{"formula": "Cu₂MoTe₄", "sg": "I4̄2m, no. 121", "xc": "rev-vdW-DF2", "Hill shear modulus [GPa]": 17.67, "Young's modulus (Voigt–Reuss–Hill average) [GPa]": 43.47, "elastic stiffness coefficient c11 [GPa]": 66.08, "elastic stiffness coefficient c12 [GPa]": 13.96, "elastic stiffness coefficient c13 [GPa]": 13.77}
{"formula": "Li₂SnZn", "sg": "F4̄3m, no. 216", "xc": "r2SCAN", "Hill shear modulus [GPa]": 32.39, "Young's modulus (Voigt–Reuss–Hill average) [GPa]": 79.14, "elastic stiffness coefficient c11 [GPa]": 69.38, "elastic stiffness coefficient c12 [GPa]": 36.40, "elastic stiffness coefficient c44 [GPa]": 50.78, "VRH Poisson's ratio": 0.222}